Computed values

r²SCAN+rVV10 gives the reaction Si-H + NH3 → Si-NH2 + H2 of one molecule with one Si-H bond in hydrogenated amorphous SiCN with 39 atomic percent hydrogen (simulated as Si₃₆N₂₂C₂₈H₅₄) (at one 1.5 Å bond picked for a low transition state, with the attacked Si bonded to 2 H, 1 N and 1 C, and the leaving H to 1 Si, at the transition state) (remark: the glass is a bond-switching model; the highest of 2 saddles) an imaginary frequency (rest of the glass fixed) of 155 cm-1, a Si···H separation of the attacked centre and the leaving atom of 2.15 Å, a distance of the molecule's nitrogen atom from the attacked silicon atom of 1.90 Å, a distance between the N of the molecule and the transferred H of 1.02 Å and an internuclear distance r between the leaving and transferred H atoms of 2.33 Å.